1. bare Ru(0001) versus amorphous Si2N2O with 1.7 NH2, 3.4 OH and 3.4 NH per nm², initial uptake of tricarbonyl(2,3-dimethylbutadiene)ruthenium with no inhibitor, precursor pressure of 10 Pa: transition-state theory on optB88-vdW//r²SCAN+rVV10 (no better than guessing on published processes) (remark: r2SCAN+rVV10 missed its lab check on sticking probabilities; first steps on ideal surfaces, not a film's selectivity; one patch of a glass that a learned potential made; the slab has a lower form; this approach missed its lab check on selectivity; uptake on Ru(0001) may be too high) orders of magnitude by which uptake on Ru(0001) is faster than on Si2N2O at 150 °C 14.3, orders of magnitude by which uptake on Ru(0001) is faster than on Si2N2O at 250 °C 12.6, orders of magnitude by which uptake on Ru(0001) is faster than on Si2N2O at 350 °C 11.4